Q: What does EV93 give for a neutral Pt antisite on the Ta site (Pt(Ta)) in tetragonal TaMnPt₂ [#123] (periodic cell with 32 atoms)?
A: The density of states within about 0.4 eV of the Fermi energy is 0.449 states/eV per atom, the spin polarization P close to the Fermi level is -50.90 %, the net μ_spin per cell is 20.22 Bohr magnetons and the maximum local spin moment is 3.216 Bohr magnetons.

Q: What does r2SCAN+SOC give for In at the Ir position (In(Ir)) in hexagonal IrAl₃ [#194] (12.5% In-doped)?
A: The density of states within about 0.4 eV of the Fermi energy is 0.210 states/eV per atom.

Q: What does PBEsol give for trigonal Hf₂ZrC₂N [#164]?
A: The density of states within about 0.4 eV of the Fermi energy is 0.167 states/eV per atom.

Task: estimate the vdW-DF result for Mo3ReS6Se2 [Pmm2].
Answer: density of states within about 0.4 eV of the Fermi energy 0.282 states/eV per atom